First-principles data

* NiReAsO7 [No. 147]: r²SCAN+U+rVV10 largest atomic moment 1.71 μB, magnetisation 0.00 T, lead of parallel spins over the best other order -2 meV per magnetic atom
* titanium iridium oxide Ti2IrO6 [No. 136]: DFT (r2SCAN) largest atomic moment 0.44 μB, magnetisation 0.12 T, size of the spin polarisation at Fermi level 100 %, lead of parallel spins over the best other order 15 meV per magnetic atom
* LiCa7Fe8Te8O48 [P1]: r²SCAN+U (remark: the magnetic order is undecided) largest atomic moment 3.40 μB
* mercury cobalt oxide Hg2Co2O7 [No. 227]: DFT (r2SCAN) (remark: the magnetic order is undecided) largest atomic moment 0.85 μB, magnetisation 0.40 T, size of the spin polarisation at Fermi level 89 %, lead of parallel spins over the best other order 3.2 meV per magnetic atom
* CaGd2Mg2Si3O12 [No. 142]: DFT (r2SCAN) (remark: the magnetic order is undecided) largest atomic moment 6.87 μB, magnetisation 0.00 T, lead of parallel spins over the best other order 0.0 meV per magnetic atom
* intermetallic ScNi4Cu [No. 216]: DFT (r2SCAN) (remark: the magnetic order is undecided) largest atomic moment 0.31 μB, magnetisation 0.16 T, size of the spin polarisation at Fermi level 41 %, lead of parallel spins over the best other order 1 meV per magnetic atom
* magnesium iron vanadium oxide MgFe5V6O24 [No. 1]: r²SCAN+U (remark: the magnetic order is undecided) largest atomic moment 3.99 μB, magnetisation 0.10 T, lead of parallel spins over the best other order -5 meV per magnetic atom
* intermetallic CoNiRhZn [No. 216]: DFT (r2SCAN) largest atomic moment 2.24 μB, magnetisation 0.71 T, size of the spin polarisation at Fermi level 87 %, lead of parallel spins over the best other order 63 meV per magnetic atom
* Zn15Ni13Co2O30(OH)2 [No. 8]: r²SCAN+U (remark: the magnetic order is undecided) largest atomic moment 2.46 μB, magnetisation 0.54 T, size of the spin polarisation at Fermi level 100 %, lead of parallel spins over the best other order 1 meV per magnetic atom